Calculated properties

KNiVO<sub>4</sub>·H<sub>2</sub>O (space group Pmn2<sub>1</sub>) / r2SCAN+U / electron DOS effective mass 13 m0 / conduction-band effective DOS at 300 K 1.2e+21 per cm³ / energy separation to the next conduction band of the same spin 0.00 eV / effective mass (holes) 8.1 m0 / effective hole mass for density of states calculations 8.3 m0 / effective valence band density of states (300 K) 6e+20 per cm³